First-principles data

Task: estimate the PBEsol result for intermetallic U$_{3}$Ni$_{3}$Bi$_{4}$ (#220).
Answer: theoretical density 13.51 g/cm^3 and density of states at the Fermi energy 2.46 per eV per atom

Task: estimate the r²SCAN result for Mn4Fe6C (Cmmm).
Answer: theoretical density 7.11 g/cm^3, signed distance to the hull of all other phases (positive above) 115 meV atom⁻¹, cohesive energy E$_{c}$ 4.33 eV atom⁻¹ and density of states at the Fermi energy 0.56 per eV per atom

Q: What does r²SCAN give for intermetallic La$_{2}$Pt (#62)?
A: The theoretical density is 9.04 g/cm^3, the cohesive energy E$_{c}$ is 5.41 eV atom⁻¹ and the density of states at the Fermi energy is 1.005 per eV per atom.

Task: estimate the r²SCAN result for vanadium molybdenum oxide (VMo$_{3}$O$_{6}$) (#7).
Answer: theoretical density 6.83 g/cm^3, signed distance to the hull of all other phases (positive above) 57 meV atom⁻¹, cohesive energy E$_{c}$ 5.89 eV atom⁻¹ and density of states at the Fermi energy 0.05 per eV per atom

Q: What does r²SCAN give for Rb3Ag3Sb2 (R-3m)?
A: The theoretical density is 5.03 g/cm^3, the signed distance to the hull of all other phases (positive above) is -30 meV atom⁻¹ and the cohesive energy E$_{c}$ is 2.41 eV atom⁻¹.

Q: What does PBE give for CaB6 (Pm-3m)?
A: The theoretical density is 2.44 g/cm^3, the signed distance to the hull of all other phases (positive above) is -127 meV atom⁻¹, the cohesive energy E$_{c}$ is 6.04 eV atom⁻¹ and the density of states at the Fermi energy is 0.02 per eV per atom.
Measurements on it find a density of 2.49 g/cm³ (cubic).

Task: estimate the PBE result for calcium tin arsenide (CaSnAs$_{2}$) (#122).
Answer: theoretical density 4.14 g/cm^3, signed distance to the hull of all other phases (positive above) 128 meV atom⁻¹ and cohesive energy E$_{c}$ 3.24 eV atom⁻¹

Task: estimate the PBE result for ferric oxide (#152).
Answer: theoretical density 3.67 g/cm^3, signed distance to the hull of all other phases (positive above) 30 meV atom⁻¹ and cohesive energy E$_{c}$ 5.09 eV atom⁻¹
Measurements on Fe2O3 (R-3c) find a cohesive energy of 5.04 eV per atom (heats of formation). Measurements on Fe2O3 (hexagonal, R-3c) find a density of 5.24 g/cm³.

Task: estimate the PBE result for Ba$_{3}$BeO$_{3}$Te (#194).
Answer: theoretical density 4.76 g/cm^3, signed distance to the hull of all other phases (positive above) 0 meV atom⁻¹ and cohesive energy E$_{c}$ 5.07 eV atom⁻¹

Task: estimate the r²SCAN result for chromium(III) sulfate (#148).
Answer: theoretical density 3.09 g/cm^3, signed distance to the hull of all other phases (positive above) -171 meV atom⁻¹ and cohesive energy E$_{c}$ 4.66 eV atom⁻¹
When it is measured, the density is 3.1 g/cm³ (hexagonal, 298 K).

Q: What does r²SCAN give for Li3NpN3 (Pm-3m)?
A: The theoretical density is 6.20 g/cm^3 and the cohesive energy E$_{c}$ is 4.43 eV atom⁻¹.

Task: estimate the r²SCAN result for CrB-type yttrium monosilicide.
Answer: theoretical density 4.47 g/cm^3, signed distance to the hull of all other phases (positive above) -85 meV atom⁻¹, cohesive energy E$_{c}$ 5.29 eV atom⁻¹ and density of states at the Fermi energy 0.48 per eV per atom
Experiment gives it a density of 4.54 g/cm³ (BCr type).

Task: estimate the r²SCAN result for lithium rhodium oxide (LiRh$_{2}$O$_{4}$) (#227).
Answer: theoretical density 6.03 g/cm^3, signed distance to the hull of all other phases (positive above) 11 meV atom⁻¹, cohesive energy E$_{c}$ 4.63 eV atom⁻¹ and density of states at the Fermi energy 0.55 per eV per atom

Q: What does PBE give for barium antimonate (#162)?
A: The theoretical density is 5.39 g/cm^3, the signed distance to the hull of all other phases (positive above) is -179 meV atom⁻¹ and the cohesive energy E$_{c}$ is 4.75 eV atom⁻¹.

Q: What does r²SCAN+U give for K$_{8}$Ge$_{3}$V$_{13}$O$_{40}$ (#1)?
A: The theoretical density is 3.31 g/cm^3 and the signed distance to the hull of all other phases (positive above) is 33 meV atom⁻¹.

Q: What does PBE give for TiFeAl (Cmcm)?
A: The theoretical density is 5.12 g/cm^3, the signed distance to the hull of all other phases (positive above) is 64 meV atom⁻¹, the cohesive energy E$_{c}$ is 4.92 eV atom⁻¹ and the density of states at the Fermi energy is 0.95 per eV per atom.

Task: estimate the r²SCAN result for lithium manganese iron sulfide (LiMn$_{2}$Fe$_{4}$S$_{8}$) (#111).
Answer: theoretical density 3.23 g/cm^3, cohesive energy E$_{c}$ 4.12 eV atom⁻¹ and density of states at the Fermi energy 0.367 per eV per atom

Q: What does r²SCAN give for Co3PtO6 (R3)?
A: The theoretical density is 7.88 g/cm^3 and the cohesive energy E$_{c}$ is 4.72 eV atom⁻¹.

Q: What does PBE give for intermetallic Li$_{15}$Gd$_{2}$Cu$_{3}$ (#123)?
A: The theoretical density is 2.57 g/cm^3, the signed distance to the hull of all other phases (positive above) is 24 meV atom⁻¹, the cohesive energy E$_{c}$ is 2.14 eV atom⁻¹ and the density of states at the Fermi energy is 0.48 per eV per atom.

Q: What does r²SCAN give for elpasolite Cs$_{2}$KInF$_{6}$?
A: The theoretical density is 4.46 g/cm^3, the signed distance to the hull of all other phases (positive above) is -39 meV atom⁻¹ and the cohesive energy E$_{c}$ is 4.01 eV atom⁻¹.

Q: What does r²SCAN+rVV10 give for cesium potassium magnesium fluoride (CsKMg$_{2}$F$_{6}$) (#225)?
A: The theoretical density is 4.11 g/cm^3, the signed distance to the hull of all other phases (positive above) is 40 meV atom⁻¹ and the cohesive energy E$_{c}$ is 4.61 eV atom⁻¹.

Q: What does r²SCAN give for BaCaSn (Pnma)?
A: The theoretical density is 4.30 g/cm^3, the signed distance to the hull of all other phases (positive above) is -58 meV atom⁻¹ and the cohesive energy E$_{c}$ is 3.29 eV atom⁻¹.

Task: estimate the r²SCAN+U+rVV10 result for bismuth nickelate (#161).
Answer: theoretical density 9.20 g/cm^3, signed distance to the hull of all other phases (positive above) 65 meV atom⁻¹ and density of states at the Fermi energy 0.12 per eV per atom

Q: What does r²SCAN give for SmPd6In (Fm-3m, #225)?
A: The theoretical density is 11.17 g/cm^3, the signed distance to the hull of all other phases (positive above) is 21 meV atom⁻¹ and the density of states at the Fermi energy is 0.40 per eV per atom.